Computed values

a-In–Ga–Zn–O with cation ratio In:Ga:Zn = 10:1:1, O atom (bonded to 2 In and 1 Zn; 3.93 Å from the defect) at an O vacancy holding one H (charge -1; as H on metal; the missing O was bonded to 4 In; nearest metals In at 2.0 Å, In at 2.5 Å, In at 2.5 Å, Ga at 2.7 Å and In at 3.2 Å)
functional: HSE06 on r2SCAN geometries
remark: such values missed their lab check; a learned potential made the glass; it may ionize in a larger cell; metals trap two of the electrons, and in HSE06 such forms are almost never as stable as charge +1; includes a lasting rearrangement of the glass
C_Q(¹⁷O): 2.86 MHz

amorphous In-Ga-O with In:Ga = 2:1, O atom (bonded to 2 In and 1 Ga at 1.82 to 2.07 Å), quenched, defect-free, sample ID 4
functional: DFT (r2SCAN)
remark: such values missed their lab check; a learned potential made the glass
C_Q(¹⁷O): 5.11 MHz
electric-field-gradient (EFG) asymmetry η: 0.67

amorphous In-Zn-O with In:Zn = 1:5, O atom (bonded to 3 In and 1 Zn; 3.08 Å from the defect) at interstitial H (charge -1; as a hydroxyl; nearest metals Zn at 2.4 Å, Zn at 2.5 Å, Zn at 2.7 Å, Zn at 2.8 Å and In at 2.8 Å)
functional: HSE06 on r2SCAN geometries
remark: such values missed their lab check; a learned potential made the glass; it may ionize in a larger cell; metals trap two of the electrons, and in HSE06 such forms are almost never as stable as charge +1; includes a lasting rearrangement of the glass
C_Q(¹⁷O): -2.53 MHz

amorphous Ga-Zn-O with Ga:Zn = 2:1, O atom (bonded to 2 Ga and 1 Zn; 3.64 Å from the defect) at an O vacancy holding two H (charge 0; as two H on metals; the missing O was bonded to 2 Ga and 1 Zn; nearest metals Ga at 1.7 Å, Zn at 1.8 Å, Ga at 2.1 Å, Ga at 3.0 Å and Ga at 3.3 Å)
functional: DFT (r2SCAN)
remark: such values missed their lab check; a learned potential made the glass
C_Q(¹⁷O): 5.05 MHz
electric-field-gradient (EFG) asymmetry η: 0.46